Simulation summary

Q: What does LAK give for B2NP (space group I-42d, #122) (under an applied pressure of 6 GPa)?
A: The volume is 8.5 Å³ per atom.